Calculated properties

| Compound | Symmetry | Theory | Remark | Compression modulus [GPa] |
|---|---|---|---|---|
| Fe-Pt-Ni compound FePtNi₆ | P4/mmm, tetragonal | PBEsol | - | 232 |
| chromium iron germanide CrFeGe | P6̄2m, hexagonal | PET-OMat-S (machine-learned potential) | doubtful: it relaxed to a cell whose proportions differ from the given one's by over 8% | 115 |
| ordered Mg₀.₅Zn₀.₅Se | Pmn2₁, orthorhombic | SevenNet-0+D3(BJ) (machine-learned potential) | - | 55 |
| Hf2CAl | Imm2 | MACE-MPA-0 (machine-learned potential) | - | 130 |